{"compound": "Zr3C", "space_group": "Immm, No. 71", "method": "HSEsol", "remark": "without LO-TO splitting", "highest phonon wavenumber at q = 0 (without LO–TO splitting) [1/cm]": 608}
{"compound": "Mg3ZnO2S2", "space_group": "C2", "method": "PBEsol", "remark": "without LO-TO splitting", "highest phonon wavenumber at q = 0 (without LO–TO splitting) [1/cm]": 511}